4H-SiC (P63mc), interstitial N, 4H polytype, charge -1, no free-carrier scattering, 1e20 defects/cm³ / HSE06 (partly with r2SCAN force constants) + T-matrix and Boltzmann transport (remark: the same calculation in r2SCAN missed its lab check on dopants that give free carriers; the defect's scattering is probably a little low; from a small supercell, whose images affect the defect strongly) / average defect scattering rate of 2 THz phonons from the force-constant difference alone: 0.98 ns⁻¹ / average defect scattering rate of 3 THz phonons from the force-constant difference alone: 8.6 ns⁻¹ / average defect scattering rate of 4 THz phonons from the force-constant difference alone: 91 ns⁻¹ / average defect scattering rate of 6 THz phonons from the force-constant difference alone: 64 ns⁻¹ / average defect scattering rate of 8 THz phonons from the force-constant difference alone: 79 ns⁻¹ / average defect scattering rate of 12 THz phonons from the force-constant difference alone: 91 ns⁻¹
indium gallium zinc oxide (R3m), P-on-Ga substitution (PGa), modeled as ordered, q = +2 defects at 1E20/cm³, no phonon scattering by electrons or holes / PBEsol (partly with r2SCAN force constants) + T-matrix and Boltzmann transport (remark: the same calculation in r2SCAN missed its lab check on dopants that give free carriers; the defect's scattering is probably a little low; the real, disordered material conducts heat much less well) / average defect scattering rate of 0.5 THz phonons from the force-constant difference alone: 0.016 ns⁻¹